Simulation summary

compound & symmetry & system & observed & functional & remark & ionization potential [eV] \\
\hline
BiSbTe3 & R3m & sheet, 3 layers & - & PBE+D3(BJ) & doubtful & 4.79 \\
Al2NP(11-20) surface & No. 156 & 7.0 Å slab & - & HSE & - & 5.81 \\
wurtzite CdSe & P63mc & (10-10) surface, 11.2 Å film & CdSe (wurtzite, P63mc): ionisation energy = 6.62 eV (photothreshold) & HSE06@PBE & - & 6.20 \\
InGaSSe & R3m & sheet, 4 layers & - & r2SCAN+rVV10 & doubtful & 4.75 \\